First-principles data

4H-SiC in P63mc, K on C's site, 4H polytype, hexagonal (h) C site, charge +1, 2 unpaired electrons, no free-carrier scattering, 1e20 defects/cm³, 300 K, relaxation-time approximation / r²SCAN + T-matrix and Boltzmann transport (remark: this method missed its lab check on dopants that give free carriers; the defect's scattering is probably a little low; leaves out scattering by the defect's spin or reorientation) / frequency up to which the spectral thermal conductivity integrates to 50% of κ$_{lat}$ 2.5 THz / phonon mean free path at 50% cumulative thermal conductivity 1700 nm
c-boron nitride, Fe$_\text{i}$, charge state -1, 1 unpaired electron, free-carrier scattering neglected, defect concentration 1 × 10²⁰ cm⁻³, T = 300 K, RTA / HSE06 (partly with r²SCAN force constants) + T-matrix and Boltzmann transport (remark: the same calculation in r2SCAN missed its lab check on dopants that give free carriers; the defect's scattering is probably a little low; leaves out scattering by the defect's spin or reorientation; may not be converged in the phonon mesh; from a small supercell, whose images affect the defect strongly) / frequency up to which the spectral thermal conductivity integrates to 50% of κ$_{lat}$ 6.1 THz / phonon mean free path at 50% cumulative thermal conductivity 190 nm